Relaxed structures from a DFT study of an SnS-type monolayer of GeSe; at -2% biaxial strain

They can include metastable forms, forms that only their symmetry keeps from distorting, and reference structures, such as a clean host or a free molecule. Many lattices were held, and may come from another functional.

A free-standing sheet (2 Ge and 2 Se atoms), relaxed in r2SCAN+rVV10:
4
Lattice="4.5234 0 0 0 3.6969 0 0 0 17" pbc="T T F"
Se 1.292 0 6.886
Ge 2.686 1.848 7.97
Ge 4.51 0 9.03
Se 1.381 1.848 10.114

A free-standing sheet (2 Ge and 2 Se atoms), relaxed in r2SCAN:
4
Lattice="4.6578 0 0 0 3.6779 0 0 0 17" pbc="T T F"
Se 1.336 0 6.893
Ge 2.746 1.839 7.973
Ge 0.007 0 9.027
Se 1.417 1.839 10.107

A free-standing sheet (2 Ge and 2 Se atoms), relaxed in PBEsol:
4
Lattice="3.9892 0 0 0 3.8644 0 0 0 17" pbc="T T F"
Se 1.089 0 6.843
Ge 2.422 1.932 7.88
Ge 3.924 0 9.12
Se 1.268 1.932 10.157

A free-standing sheet (2 Ge and 2 Se atoms), relaxed in LDA:
4
Lattice="3.9453 0 0 0 3.8344 0 0 0 17" pbc="T T F"
Se 1.068 0 6.857
Ge 2.406 1.917 7.869
Ge 3.871 0 9.131
Se 1.263 1.917 10.143
